Relaxed structures from a DFT study of acetic acid adsorbed on AlN(10-10), with one NH2 on each top Al and one H on each top N

They can include metastable forms and reference structures, such as a clean host or a free molecule. Learned potentials proposed many of the starting structures, and made any amorphous part.

A slab (Al48C2H40N60O2), relaxed in r2SCAN+rVV10 with the first 72 atoms held:
152
Lattice="10.556 0 0 -4.6852 8.7729 0 0 0 35" pbc="T T F"
H 1.182 0.505 5
H 3.92 1.971 5
H 6.657 3.428 5
H -1.161 4.895 5
H 1.577 6.352 5
H 4.315 7.818 5
H 2.739 0.37 5.476
H 5.476 1.83 5.475
H 8.215 3.294 5.476
H 0.396 4.754 5.475
H 3.135 6.218 5.476
H 5.872 7.679 5.476
N 1.778 0.233 5.77
N 4.515 1.695 5.77
N 7.253 3.156 5.771
N -0.566 4.62 5.77
N 2.173 6.081 5.771
N 4.91 7.544 5.77
H 8.093 1.277 6.665
H 0.274 2.738 6.665
H 3.012 4.201 6.665
H 5.75 5.662 6.665
H -2.068 7.125 6.665
H 0.67 8.586 6.665
Al 1.391 0.721 7.49
Al 4.128 2.183 7.49
Al 6.866 3.645 7.49
Al -0.952 5.107 7.49
Al 1.786 6.569 7.49
Al 4.524 8.031 7.49
N 8.298 0.921 7.607
N 0.48 2.384 7.607
N 3.218 3.846 7.607
N 5.955 5.308 7.607
N -1.863 6.77 7.607
N 0.875 8.232 7.607
N 3.023 0.95 8.423
N 5.761 2.412 8.423
N -2.057 3.875 8.423
N 0.681 5.337 8.423
N 3.418 6.799 8.423
N -4.4 8.261 8.423
Al 6.633 0.752 8.457
Al 9.371 2.214 8.457
Al 1.553 3.676 8.457
Al 4.29 5.138 8.457
Al 7.028 6.6 8.457
Al -0.79 8.062 8.457
Al 0.003 0.001 10.213
N 6.924 0.212 10.232
Al 2.741 1.463 10.213
N -0.894 1.674 10.232
Al 5.479 2.925 10.213
N 1.843 3.136 10.232
Al -2.339 4.387 10.213
N 4.581 4.598 10.232
Al 0.398 5.849 10.213
N -3.237 6.06 10.232
Al 3.136 7.311 10.213
N -0.499 7.522 10.232
Al 5.278 0.001 11.131
N 1.648 0.213 11.116
Al 8.016 1.463 11.131
N 4.386 1.676 11.116
Al 0.198 2.925 11.131
N 7.124 3.138 11.116
Al 2.936 4.387 11.131
N -0.695 4.6 11.116
Al 5.673 5.849 11.131
N 2.043 6.062 11.116
Al -2.145 7.311 11.131
N 4.781 7.524 11.116
Al 1.373 0.735 12.904
N 8.294 0.944 12.919
Al 4.108 2.194 12.906
N 0.478 2.409 12.919
Al 6.846 3.656 12.908
N 3.215 3.867 12.919
Al -0.974 5.117 12.909
N 5.952 5.33 12.922
Al 1.761 6.577 12.906
N -1.866 6.792 12.92
Al 4.503 8.041 12.903
N 0.869 8.253 12.919
Al 6.646 0.732 13.819
N 3.019 0.944 13.805
Al -1.171 2.201 13.816
N 5.752 2.406 13.808
Al 1.57 3.661 13.825
N 8.486 3.873 13.814
Al 4.305 5.112 13.818
N 0.668 5.331 13.811
Al -3.505 6.576 13.82
N 3.411 6.786 13.795
Al -0.775 8.041 13.825
N -4.401 8.249 13.794
Al -0.011 0.036 15.558
N 6.918 0.214 15.603
Al 2.733 1.494 15.579
N -0.883 1.687 15.595
Al 5.478 2.931 15.592
N 1.865 3.15 15.611
Al 8.202 4.394 15.604
N 4.598 4.593 15.618
Al 0.38 5.869 15.597
N -3.233 6.06 15.627
Al 3.107 7.33 15.565
N -0.511 7.523 15.616
N 1.649 0.215 16.414
N 4.399 1.645 16.438
N 7.133 3.102 16.442
N -0.689 4.58 16.436
N 2.058 6.029 16.418
N 4.782 7.519 16.39
Al 8.045 1.431 16.528
Al 0.226 2.911 16.534
Al 5.662 5.87 16.471
Al 0.611 8.737 16.547
Al 2.962 4.379 16.564
Al -2.145 7.32 16.551
H 1.841 6.452 17.337
H 4.539 7.913 17.317
H 1.414 0.554 17.356
H 4.217 1.95 17.399
H 6.996 3.318 17.445
H -0.88 4.781 17.424
N 8.439 0.82 18.207
N 0.93 8.114 18.22
N 0.545 2.432 18.267
N 3.335 4.006 18.305
N 5.901 5.685 18.36
N -2.128 7.031 18.353
H 9.354 1.116 18.541
H 1.496 2.577 18.589
H 6.7 6.314 18.598
H 4.2 3.676 18.71
H 6.16 4.733 18.725
H -1.817 6.186 18.821
H 0.182 7.77 18.803
H 1.7 8.419 18.795
H 7.781 1.022 18.948
H -0.072 2.868 18.947
H 5.061 5.964 18.86
H -2.009 7.817 18.979
H 2.707 4.245 19.058
O -1.941 4.163 19.168
O 6.579 3.263 19.358
C 7.772 3.448 19.761
H 9.196 2.373 20.972
C 8.185 2.773 21.055
H 7.486 1.989 21.339
H 8.201 3.526 21.846

A slab (Al48H36N60), relaxed in r2SCAN+rVV10 with the first 72 atoms held:
144
Lattice="10.556 0 0 -4.6852 8.7729 0 0 0 31" pbc="T T F"
H 1.182 0.505 5
H 3.92 1.971 5
H 6.657 3.428 5
H -1.161 4.895 5
H 1.577 6.352 5
H 4.315 7.818 5
H 2.739 0.37 5.476
H 5.476 1.83 5.475
H 8.215 3.294 5.476
H 0.396 4.754 5.475
H 3.135 6.218 5.476
H 5.872 7.679 5.476
N 1.778 0.233 5.77
N 4.515 1.695 5.77
N 7.253 3.156 5.771
N -0.566 4.62 5.77
N 2.173 6.081 5.771
N 4.91 7.544 5.77
H 8.093 1.277 6.665
H 0.274 2.738 6.665
H 3.012 4.201 6.665
H 5.75 5.662 6.665
H -2.068 7.125 6.665
H 0.67 8.586 6.665
Al 1.391 0.721 7.49
Al 4.128 2.183 7.49
Al 6.866 3.645 7.49
Al -0.952 5.107 7.49
Al 1.786 6.569 7.49
Al 4.524 8.031 7.49
N 8.298 0.921 7.607
N 0.48 2.384 7.607
N 3.218 3.846 7.607
N 5.955 5.308 7.607
N -1.863 6.77 7.607
N 0.875 8.232 7.607
N 3.023 0.95 8.423
N 5.761 2.412 8.423
N -2.057 3.875 8.423
N 0.681 5.337 8.423
N 3.418 6.799 8.423
N -4.4 8.261 8.423
Al 6.633 0.752 8.457
Al 9.371 2.214 8.457
Al 1.553 3.676 8.457
Al 4.29 5.138 8.457
Al 7.028 6.6 8.457
Al -0.79 8.062 8.457
Al 0.003 0.001 10.213
N 6.924 0.212 10.232
Al 2.741 1.463 10.213
N -0.894 1.674 10.232
Al 5.479 2.925 10.213
N 1.843 3.136 10.232
Al -2.339 4.387 10.213
N 4.581 4.598 10.232
Al 0.398 5.849 10.213
N -3.237 6.06 10.232
Al 3.136 7.311 10.213
N -0.499 7.522 10.232
Al 5.278 0.001 11.131
N 1.648 0.213 11.116
Al 8.016 1.463 11.131
N 4.386 1.676 11.116
Al 0.198 2.925 11.131
N 7.124 3.138 11.116
Al 2.936 4.387 11.131
N -0.695 4.6 11.116
Al 5.673 5.849 11.131
N 2.043 6.062 11.116
Al -2.145 7.311 11.131
N 4.781 7.524 11.116
Al 1.371 0.731 12.907
N 8.293 0.944 12.919
Al 4.109 2.195 12.904
N 0.476 2.405 12.92
Al 6.846 3.657 12.907
N 3.214 3.869 12.919
Al -0.973 5.12 12.906
N 5.952 5.33 12.92
Al 1.765 6.581 12.906
N -1.867 6.793 12.922
Al 4.502 8.043 12.904
N 0.871 8.254 12.921
Al 6.648 0.731 13.821
N 3.021 0.945 13.8
Al -1.171 2.195 13.82
N 5.755 2.406 13.805
Al 1.568 3.657 13.82
N -2.063 3.87 13.807
Al 4.307 5.118 13.821
N 0.673 5.331 13.807
Al -3.513 6.578 13.825
N 3.412 6.792 13.805
Al -0.773 8.041 13.826
N 6.146 8.251 13.8
Al 10.54 0.023 15.574
N 6.921 0.212 15.611
Al 2.731 1.49 15.574
N 9.655 1.679 15.607
Al 5.465 2.946 15.579
N 1.848 3.147 15.607
Al -2.344 4.408 15.584
N 4.586 4.603 15.61
Al 0.381 5.863 15.584
N -3.231 6.059 15.618
Al 3.124 7.334 15.579
N -0.496 7.519 15.619
N 1.658 0.195 16.387
N 4.402 1.654 16.436
N 7.135 3.121 16.424
N -0.679 4.57 16.44
N 2.05 6.042 16.424
N 4.789 7.498 16.437
Al 8.024 1.443 16.537
Al 0.218 2.89 16.547
Al 2.951 4.37 16.537
Al 5.691 5.83 16.549
Al -2.141 7.306 16.541
Al 0.602 8.749 16.549
H 1.452 0.581 17.319
H 4.165 2.016 17.37
H 6.912 3.42 17.377
H -0.869 4.924 17.386
H 1.928 6.392 17.379
H 4.62 7.897 17.371
N 0.527 2.32 18.235
N 8.274 0.906 18.263
N 3.264 3.868 18.262
N 5.974 5.304 18.283
N -1.897 6.854 18.302
N 0.885 8.233 18.286
H 7.58 0.252 18.612
H 4.197 4.072 18.607
H 6.91 5.172 18.641
H 1.379 2.491 18.747
H 0.5 7.374 18.653
H -0.086 1.708 18.752
H -2.76 6.775 18.826
H -1.326 7.516 18.814
H 5.55 0.141 19.035
H 8.474 1.57 18.999
H 2.607 4.073 19.003
H 5.418 5.688 19.035
